DFT results

r2SCAN+rVV10 predicts that the (01-12) surface of Y8P3Te4S [R-3m] (ending in 2 Y over PTe2S and, on the other side, ending in 2 Y over P2Te2) has a mean surface energy of 0.80 J/m² and a mean tensile surface stress averaged over directions of 1.4 N/m. r2SCAN with HSE06 band edges gives an O vacancy defect (Va_O) in CuMgVO4 [#63] (site 8g at 0.25 0.02 0.25) (remark: further charges may be stable) an emission width at 300 K (hole capture at charge 0) of 0.47 eV. r2SCAN+rVV10 gives kesterite Cu2ZnGeTe4(0 0 1) surface (a half layer of CuZn termination above 2 Te) a mean surface energy of 0.69 J/m² and a mean tensile surface stress averaged over directions of 0.4 N/m. r2SCAN+rVV10 gives SnBi3(11-20) surface [#166] (a half layer of SnBi termination above 2 Bi) an outer atoms move out from slab middle (Sn) of -0.87 Å and an outer atoms move out from slab middle (Bi) of -0.09 Å. DFT-HSE06 predicts that a Ge atom occupying a La lattice site complexed with the O self-interstitial (Ge_La–O_i) in hexagonal La2O3 [#164] has a net spin moment (charge +3) of 0 μB, a net spin moment (charge +2) of 1 μB, a net spin moment (charge +1) of 0 μB and a net spin moment (charge -1) of 0 μB. DFT-HSE06 predicts that ordered Hg0.5Cd0.25Zn0.25S(1 0 2) surface [#121] (S termination above Hg2CdZnS2, from the bulk band edges) has an ionization energy of 6.30 eV. r2SCAN+rVV10 gives TiVSe4 [C2/m] an exfoliation energy of 22.3 meV/Å², an exfoliation energy of 78 meV/atom, a layer states at Fermi level of 0.22 per eV per atom, a layer work function of 5.62 eV and a layer net moment of 1.22 μB per formula unit. r2SCAN with HSE06 band edges predicts that an interstitial H atom (H_i) in ordered LiTa0.125Nb0.875O3 [#146] has an emission width at 300 K (hole capture at charge 0) of 0.62 eV. DFT-r2SCAN gives Ag2GeS3 [#36] an energy of formation of -0.30 eV/atom. As measured, Ag2GeS3 (Cmc21) has a formation enthalpy of -198 kJ/mol (298 K, EMF). DFT-r2SCAN gives a disordered solid solution of Cu2Zn0.667Mg0.333SiSe4 [#31] a mean nearest neighbour distances (Zn–Se) of 2.48 Å and a mean nearest neighbour distances (Mg–Se) of 2.57 Å. DFT-r2SCAN predicts that the (10-10) surface of Ba6Ru3O14 [P3] (ending in O over O and BaO and, on the other side, ending in O over O and Ba) has a mean surface energy of 0.42 J/m² and a mean tensile surface stress averaged over directions of 0.0 N/m. r2SCAN with HSE06 band edges predicts that Sc on Hf's site in HfO2 [Pca21] has a unpaired electrons (charge +1) of 0.00, a unpaired electrons (charge 0) of 1 and a unpaired electrons (charge -1) of 0.00. DFT-r2SCAN predicts that the (110) surface of C15 CaPt2 [Fd-3m] (ending in Pt over CaPt) has a work function of 4.46 eV. r2SCAN+rVV10 with HSE06 band edges predicts that a F atom occupying a Se lattice site (FSe) in Ra2SrSe3 [#164] (site 2d at 1/3 2/3 0.85, in the growth that favours it most) has a formation energy with Fermi level in mid gap of -0.26 eV. DFT-r2SCAN predicts that Si-vacancy-assisted migration of Si-site Sb in 3C-SiC (charge state 0, unpaired electrons: 1) has a migration barrier (in all three dimensions) of 4.64 eV and a top of the highest hop in which the guest moves of 3.88 eV. DFT-r2SCAN predicts that the (001) surface of Fe3Ni2 [Immm] (ending in Fe over Ni, Fe and Ni) has a work function of 3.90 eV.